Simulation summary

When the reaction MoCl5 → MoCl4* + Cl* at a full inhibitor layer of 2,2,6,6-tetramethyl-3,5-heptanedione (enol) (bound by Hthd → C11H19O2* + ½ H2; 1.7 per nm²), less one molecule per cell, on pristine (100) surface of TiN (1.78 nm² surface unit cell, gas-phase pressure of 10 Pa) is calculated with transition-state theory on rev-vdW-DF2//r²SCAN+rVV10 (remark: not checked against measurements; its electronic state is in doubt; the product can fall back, so it assumes a further step that takes 1 s; with estimated vibrations), the log10 of the net turnover frequency in s⁻¹ at 250 °C, neglecting competing reactions is -0.4, the log10 of the net turnover frequency in s⁻¹ at 400 °C, neglecting competing reactions is -0.2 and the log10 of the net turnover frequency in s⁻¹ at 550 °C, neglecting competing reactions is 0.0.